Computed values

According to optB88-vdW//r²SCAN+rVV10, the reaction O-H* + PH3 → O-PH2* + H2 on amorphous Al₂O₃ film surface with an areal OH density of 7.2/nm² (1.11 nm² cell) (remark: r2SCAN+rVV10 missed its lab check on barriers; includes a surface proton's move; one patch of a glass that a learned potential made; other bonds change too; the slab has a lower form) has a barrier height measured from the adsorbed state of 2.39 eV.

At the HSE06-D3(BJ)//r²SCAN+rVV10 level, the reaction CH3* + H* → CH4(g) (recombinative desorption) at two top atoms that surface each other across a trough (Si-CH3 and Ge-H) on otherwise H-covered Si(110) (1.25 nm² cell) (remark: r2SCAN+rVV10 missed its lab check on barriers) shows an activation barrier (from the start of the path) of 2.65 eV and an E(TS) − E(adsorbed products) of 0.98 eV.

At the HSE06-D3(BJ)//r²SCAN+rVV10 level, the reaction H* + H* → H2(g) (recombinative desorption) at the two atoms of one dimer (Si-H and Si-H) on H-covered Si₀.₇₅Ge₀.₂₅(001), 2×1 reconstructed (2.41 nm² cell) (remark: r2SCAN+rVV10 missed its lab check on barriers; one random arrangement of the alloy) shows an activation energy Ea of 2.64 eV and a reverse activation barrier measured from the adsorbed final state of 0.56 eV.

At the r²SCAN+rVV10 level, the reaction O-H* + Ru(dmpd)2 → O-Ru(dmpd)* + Hdmpd (Ru(dmpd)2 = bis(2,4-dimethylpentadienyl)ruthenium) on hydroxylated m-ZrO₂(-111), bridging OH coverage 4.5 nm⁻² (1.33 nm² cell) (remark: this method missed its lab check on barriers) shows a barrier height measured from the adsorbed state of 1.36 eV and a ΔE‡ relative to the separated reactants of 0.24 eV.

According to ωB97M-V//r²SCAN+rVV10 with a CCSD(T) cluster correction, the reaction O-SiH3* + N2O → O-SiH2(OH)* + N2 (oxidant's insertion; following O-H* + SiH3(NiPr2) → O-SiH3* + HNiPr2; the grafted Si is bonded to one O of the surface) on α-cristobalite SiO₂(101) with single silanols (one OH per surface Si) at 4.9 per nm² (1.63 nm² cell) (remark: not checked against measurements) has a ΔE‡ (from the adsorbed state) of 2.17 eV, a ΔETS with reactants at infinite separation as reference of 1.87 eV, a reverse activation barrier measured from the adsorbed final state of 6.71 eV and an effective energy barrier including the desorption step (largest climb from any state to any later state) of 2.17 eV.

According to HSE06-D3(BJ)//r²SCAN+rVV10, the reaction AsH3(g) + H* → AsH2* + H2(g) (exchange with a surface group; the two bonds swap partners) at a surface Si atom that is rebonded to a step on H-terminated Si(001)-(2×1) with rebonded SB steps (4.73 nm² cell) (remark: not checked against measurements; a lower path may exist) has a ΔE‡ (from the adsorbed state) of 2.17 eV, a ΔETS with reactants at infinite separation as reference of 1.80 eV, a reverse activation barrier measured from the adsorbed final state of 2.37 eV and an effective energy barrier including the desorption step (largest climb from any state to any later state) of 2.17 eV.

At the r²SCAN+rVV10 level, the etch step *Ti + *OH + HF(g) → *Ti-F + H2O(g) (HF turning OH into H2O, with its F going to Ti; once the site has reacted with 1 HF) on pristine tetragonal SrTiO₃(001) with TiO₂ termination (1.21 nm² cell) (remark: not checked against measurements; no saddle was found; the barrier from the intact adsorbed state is unknown) shows an Ea from the initial state of the path of 0.00 eV and an overall activation barrier including product desorption (maximum energy increase from any state to a subsequent one) of 0.55 eV.

According to r²SCAN+rVV10, the reaction H2(g) + Cl* → H* + HCl(g) (exchange with a surface group; the two bonds swap partners) at a surface Ge atom on Ge(110):Cl (1.36 nm² cell) (remark: not checked against measurements; a higher saddle may lie on the way; includes the strain of a crowded layer) has a ΔE‡ (from the adsorbed state) of 1.74 eV, a ΔETS with reactants at infinite separation as reference of 1.67 eV and a reverse activation barrier measured from the adsorbed final state of 1.69 eV.

At the r²SCAN+rVV10 level, the reaction F* + HfCl4 → Cl* + HfFCl3 on non-crystalline Si₃N₄ with areal densities of 4.3 F and 4.3 NH per square nanometre (1.16 nm² cell) (remark: this method missed its lab check on barriers; its edge-sharing tetrahedra may be unusually reactive; one patch of a glass that a learned potential made; the slab has a lower form) shows a barrier height measured from the adsorbed state of 1.13 eV and a ΔE‡ relative to the separated reactants of 0.16 eV.

According to RPBE//r²SCAN+rVV10, the reaction tBuCOOH → O2CtBu* + H* (by O-H scission; tBuCOOH = pivalic acid) on clean Ru(0001) (1.01 nm² cell) (remark: r2SCAN+rVV10 missed its lab check on barriers) has a barrier height measured from the adsorbed state of 0.58 eV and a ΔE‡ relative to the separated reactants of 0.44 eV.

According to RPBE//r²SCAN+rVV10, the reaction phenol → C6H5O* + H* (by C-H scission) on bare W(110) (1.13 nm² cell) (remark: r2SCAN+rVV10 missed its lab check on barriers) has a barrier height measured from the adsorbed state of 0.92 eV and a ΔE‡ relative to the separated reactants of 0.04 eV.

At the optB88-vdW//r²SCAN+rVV10 level, the reaction O-H* + Ru(EtCp)(NC4H4) → O-Ru(NC4H4)* + EtCpH (Ru(EtCp)(NC4H4) = (ethylcyclopentadienyl)(pyrrolyl)ruthenium) on amorphous Ta₂O₅ film surface with an areal OH density of 4.7/nm² (1.27 nm² cell) (remark: r2SCAN+rVV10 missed its lab check on barriers; one patch of a glass that a learned potential made; the slab has a lower form) shows a barrier height measured from the adsorbed state of 2.15 eV and a ΔE‡ relative to the separated reactants of 0.02 eV.

At the RPBE//r²SCAN+rVV10 level, the reaction HfCp(OMe)3 → C8H13HfO3* + H* (by C-H scission; HfCp(OMe)3 = (cyclopentadienyl)trimethoxohafnium) on clean Cu(111) (0.88 nm² cell) (remark: r2SCAN+rVV10 missed its lab check on barriers; crowded by its periodic images) shows a barrier height measured from the adsorbed state of 1.23 eV and a ΔE‡ relative to the separated reactants of 2.51 eV.

According to HSE06-D3(BJ)//r²SCAN+rVV10, the reaction HfCpCl3 → Hf(C5H5)Cl2* + Cl* (HfCpCl3 = trichloro(cyclopentadienyl)hafnium) on amorphous WO₃ surface bearing 4.1 OH groups per square nanometer, a model of the native oxide on W metal (1.46 nm² cell) (remark: r2SCAN+rVV10 missed its lab check on barriers; one patch of a glass that a learned potential made) has a barrier height measured from the adsorbed state of 1.30 eV and a ΔE‡ relative to the separated reactants of -0.04 eV.

According to ωB97M-V//r²SCAN+rVV10, the reaction [C4H10O3P]H* + Hf(OtBu)4 → [C4H10O3P]Hf(OtBu)3* + tBuOH (Hf(OtBu)4 = tetrakis(tert-butoxo)hafnium) at a full inhibitor layer of butylphosphonic acid (bound by BuPO3H2 + OH* → PC4H10O3* + H2O; 3.3 per nm²) on amorphous HfO₂ film surface with an areal OH density of 6.7/nm² (1.19 nm² cell) (remark: not checked against measurements; crowded by its periodic images; one patch of a glass that a learned potential made) has a barrier height measured from the adsorbed state of 1.15 eV.

According to r²SCAN+rVV10, the reaction SiMe3(NEt2) → SiMe3* + NEt2* (SiMe3(NEt2) = (diethylamino)trimethylsilane) on clean Mo(110) (1.12 nm² cell) (remark: this method missed its lab check on barriers) has a barrier height measured from the adsorbed state of 0.55 eV and a ΔE‡ relative to the separated reactants of -0.63 eV.

According to rev-vdW-DF2//r²SCAN+rVV10, the reaction [C6H5S]* + Ru(tmm)(CO)3 → [C6H5S]Ru(tmm)(CO)2* + CO (Ru(tmm)(CO)3 = tricarbonyl(trimethylenemethane)ruthenium) at a full inhibitor layer of benzenethiol (bound by PhSH → C6H5S* + ½ H2; 2.8 per nm²), less one molecule per cell, on clean (100) surface of TiN (1.78 nm² cell) (remark: not checked against measurements; an unconfirmed saddle; its electronic state is in doubt) has a barrier height measured from the adsorbed state of 1.62 eV.

At the rev-vdW-DF2//r²SCAN+rVV10 level, the reaction Si-H* + Hf(NMe2)4 → Si-Hf(NMe2)3* + HNMe2 (Hf(NMe2)4 = tetrakis(dimethylamido)hafnium) on hydrogen-terminated 4H-SiC(0001) surface with one H bonded to each topmost Si (0.98 nm² cell) (remark: r2SCAN+rVV10 missed its lab check on barriers; from a constrained structure, not a true saddle; on the hexagonally stacked one of this polytype's two terraces) shows a barrier height measured from the adsorbed state of 0.91 eV and a ΔE‡ relative to the separated reactants of 0.35 eV.

At the r²SCAN+rVV10 level, the reaction Mg-O + H2O → Mg-OH + H-O of one molecule with one Mg-O bond in CaMgSi₂O₆ (amorphous) (at one 1.91 Å bond picked as typical, with the attacked Mg bonded to 4 O, and the leaving O to 1 Si, 1 Mg and 1 Ca at angles of 98° and 142° to the bond) (remark: barely checked against measurements; a learned potential made the glass; other bonds change too; probably about 0.2 eV too low, to judge by coupled cluster on molecules; the search is unsure in glasses with a metal; includes the molecule's move from another atom, where it may react more easily; the attacked bond doesn't fully break) shows an E_act with respect to the molecule's most favorable state next to the bond of 1.11 eV.

At the PBE0-D3(BJ) on r²SCAN+rVV10 geometries level, the reaction Si-O + H2S → Si-SH + H-O of one molecule with one Si-O bond in organosilicate glass (SiCOH) with two methyl groups to three Si (modelled as Si27C18O45H54) (at the bond with the lowest transition state found) (remark: barely checked against measurements; the glass is a bond-switching model; probably about 0.2 eV too low, to judge by coupled cluster on molecules) shows an E_act with respect to the molecule's most favorable state next to the bond of 1.78 eV.

According to ωB97M-V//r²SCAN+rVV10, the reaction MoOCl3* + H2 → MoHCl3(OH)* on (0001) face of AlN with NH₂ on three quarters of the surface aluminum atoms and NH₃ on the remainder, after MoOCl₄ converts one N-H* site to N-MoOCl₃* with loss of HCl (1.00 nm² cell) (remark: not checked against measurements; the polar slab has an unscreened field; the precursor's own reaction is doubtful; the reference surface relaxed to a lower form) has a barrier height measured from the adsorbed state of 2.25 eV, a ΔE‡ relative to the separated reactants of 2.12 eV and an adsorbed-product state energy with respect to the isolated reactants of 0.37 eV.